SevenNet-l3i5+D3(BJ) (machine-learned potential) run on Se2SnZn (R3m) finished: E_form = -0.38 eV per atom
PET-OMAD-S (machine-learned potential) run on HfPt2Se5Te (Cm) (remark: doubtful: it includes the strain energy of another functional's geometry) finished: E_form = -0.61 eV per atom
PBEsol+D3(BJ) run on Br3I3Mg2Pb (Pm) finished: E_form = -1.65 eV per atom
DFT-r2SCAN run on NbP (I41md) (remark: doubtful: it includes the strain energy of another functional's geometry) finished: E_form = -1.11 eV per atom